a shorted capacitor of wurtzite Al0.67Sc0.33N (0001) between Ir(111) electrodes, 8 cation planes thick, ordered alloy with zigzag chains of the rarer cation, fcc Ir strained to fit the film, abrupt single-domain model, polarized from bottom to top, with one N moved from the film's outermost layer into the electrode at the top interface, one per 55 Å², neutral cell by LDA on r²SCAN+rVV10 geometries (remark: not checked against measurements) -> film-to-electrode N transfer energy ΔE 2.91 eV